crystal & space group & functional & frequency of ⁴⁵Sc's highest NQR line [MHz] \\
\hline
orthorhombic ScNiSn & #62 & r2SCAN+rVV10 & 0.93 \\